the reaction cyclo[C(CHC)CCHCHCCH(O)]* → CCHCHCC(CHC)CHO* on Ru(10-15) by harmonic transition-state theory on optB88-vdW//rev-vdW-DF2 (remark: the same calculation in rev-vdW-DF2 missed its lab check on barriers) -> log10(k_1/s⁻¹), forward step, T = 200 °C 2.4, log10(k_1/s⁻¹), forward step, T = 300 °C 4.3, log10(k_1/s⁻¹), forward step, T = 400 °C 5.7, lg(k_rev/s⁻¹) at 300 °C -2.3
the reaction HCOO* → CO2* + H* on Mo(321) by harmonic transition-state theory on rev-vdW-DF2 (remark: this method missed its lab check on barriers) -> log10(k_1/s⁻¹), forward step, T = 200 °C 6.3, log10(k_1/s⁻¹), forward step, T = 300 °C 7.4, log10(k_1/s⁻¹), forward step, T = 400 °C 8.2, 300 °C reverse rate constant per site at unit coverages, log10(k/s⁻¹) 2.8
the reaction cyclo[C(CH3)(O)CHCHCHCH]* → CH3C(O)CHCHCHCH* on Rh(211) by harmonic transition-state theory on RPBE//rev-vdW-DF2 -> log10(k_1/s⁻¹), forward step, T = 200 °C 4.4, log10(k_1/s⁻¹), forward step, T = 300 °C 6.0, log10(k_1/s⁻¹), forward step, T = 400 °C 7.1, lg(k_rev/s⁻¹) at 300 °C 2.0
reaction Al(CH3CH(CH2)CH3)(acac)* → Al(acac)* + CH3CH(CH2)CH3* on Al-terminated RuAl(100), acac: acetylacetonate by harmonic transition-state theory on rev-vdW-DF2 (remark: this method missed its lab check on barriers) -> log10(k_1/s⁻¹), forward step, T = 200 °C 1.6, log10(k_1/s⁻¹), forward step, T = 300 °C 3.5, log10(k_1/s⁻¹), forward step, T = 400 °C 4.9, 300 °C reverse rate constant per site at unit coverages, log10(k/s⁻¹) 8.9